Calculated properties

[r2SCAN meta-GGA] AlRh5Sc2B2 (space group P4/mbm): CIELAB lightness = 75, color coordinate a* = -1, CIE b* = 5, chroma C* = 5
[r2SCAN meta-GGA] CaBi(BF4)F6 (space group P21/c): valence-band separation E_v1 − E_v2 = 0.00 eV
[r2SCAN meta-GGA] GaIn2Na3O6 (space group C2/m): atomic volume = 11.7 A^3/atom
[r2SCAN meta-GGA] InPdSr (space group C2/m): CIELAB lightness = 82, color coordinate a* = 0.00, CIE b* = 14, chroma C* = 14
[HSE06 hybrid DFT] Sc6TcO12 (space group R-3): size of the largest magnetic moment inside any technetium atomic sphere = 0.57 μB
[r2SCAN meta-GGA] Hf2Cs3P5S18 (space group Cc): bandgap (r2SCAN, SOC not included) = 2.48 eV
[r2SCAN meta-GGA] Ti5C4N (space group Immm): number of electrons in occupied 3d states per Ti atom = 2.6, mean energy of the filled titanium 3d states measured from the Fermi level = -3.56 eV, number of electrons in occupied 2p states per C atom = 3.4, mean energy of the filled carbon 2p states measured from the Fermi level = -3.42 eV, number of electrons in occupied 2p states per N atom = 4.2, mean energy of the filled nitrogen 2p states measured from the Fermi level = -4.79 eV
[r²SCAN+rVV10] CsTlPbBr6 (space group P312): band center ε_6s − E_VBM of occupied Pb states = -6.09 eV, number of electrons in occupied 6p states per Pb atom = 1.3, number of electrons in occupied 4p states per Br atom = 5.4, band center ε_4p − E_VBM of occupied Br states = -1.36 eV
[r2SCAN meta-GGA] Sc4GeTe2S (space group P2/m): number of electrons in occupied 5s states per Te atom = 1.7, mean energy of the filled tellurium 5s states measured from the Fermi level = -12.37 eV, number of electrons in occupied 5p states per Te atom = 4.7, mean energy of the filled tellurium 5p states measured from the Fermi level = -3.97 eV, number of electrons in occupied 3p states per S atom = 4.8, mean energy of the filled sulfur 3p states measured from the Fermi level = -5.39 eV
[r2SCAN meta-GGA] ScAgSrSe3 (space group C2/m): valence-band separation E_v1 − E_v2 = 0.54 eV
[r²SCAN+U] SrBe2MnF8 (space group C2/m): effective density of states in the valence band at 300 K = 1.7e+21 cm⁻³, separation of the two highest valence bands in the VBM spin channel = 0.39 eV, absolute energy difference between the majority- and minority-spin VBMs = 2.59 eV
[r2SCAN meta-GGA] Mg4PtZn3 (space group P4/mmm): formation energy = -0.29 eV/atom
[r2SCAN meta-GGA] Sc5Al2Sn (space group I4/mcm): modulus of rigidity (G) = 46.0 GPa, elastic modulus = 114 GPa, Poisson ratio = 0.24, mass per unit volume = 3.75 g/cm³, bulk modulus = 70.8 GPa, universal anisotropy index A^U = 1.2
[r2SCAN meta-GGA] TaZrC (space group Pmmn): C44 = 56.3 GPa, C55 = 67.0 GPa, C66 = 116 GPa
[HSE06 hybrid DFT] PuLi3Br8 (space group C2/m): theoretical energy gap for one spin direction = 3.96 eV
[r2SCAN meta-GGA] CaCu5-type Ir5Nd: density of states at the Fermi level = 1.22 per eV per atom
[r2SCAN meta-GGA] Sr2Ca6IrAu (space group Fm-3m): ε″ (interband, 0.5 eV) = 38, ε″ (interband, 0.75 eV) = 43, ε″ (interband, 1 eV) = 34, ε″ (interband, 1.25 eV) = 17, ε″ (interband, 1.5 eV) = 9.9, ε″ (interband, 2 eV) = 7.1
[r2SCAN meta-GGA] SrCa10Ag3 (space group Fm-3m): number of electrons in occupied 4d states per Ag atom = 9.9, mean energy of the filled silver 4d states measured from the Fermi level = -5.16 eV
[r²SCAN+rVV10] ULi2Te3 (space group C2/m): net magnetic moment μ = 0.33 μB/atom
[r2SCAN meta-GGA] RhSrSi2 (space group P21/m): mean interband ε″ (800–2500 nm) = 20
[r²SCAN+U+rVV10 shifted to the HSE06 gap] Mn2BiCsBr8 (space group R32): direct absorption edge (α = 1 μm⁻¹) = 3.31 eV, theoretical offset of the absorption onset above the band gap = 0.07 eV, direct absorption edge (α = 10 μm⁻¹) = 3.53 eV, direct absorption coefficient at 589 nm = 0.00 per μm, ideal solar cell efficiency η (thickness L = 0.5 μm, direct absorption) = 2.1 %
[r2SCAN meta-GGA] Sn2Ga3PdCa3 (space group P-62m): magnitude of C_Q(Pd) = 34.5 MHz, highest ν_NQR(Pd) = 10.4 MHz, EFG V_zz (Ga) = -5.45 ×10²¹ V/m², η_Q(Ga) = 0.04, magnitude of C_Q(Ga) = 22.5 MHz, highest ν_NQR(Ga) = 11.3 MHz
[r2SCAN meta-GGA] Ag2AsHSe4 (space group P1): E above hull = 48 meV per atom, cohesive energy per atom = 2.69 eV/atom, mass per unit volume = 5.36 g/cm³
[r²SCAN+rVV10] InTeBr (space group P21/c): m*_DOS,h = 1.0 m₀, effective density of states in the valence band at 300 K = 2.6e+19 cm⁻³, valence-band separation E_v1 − E_v2 = 0.24 eV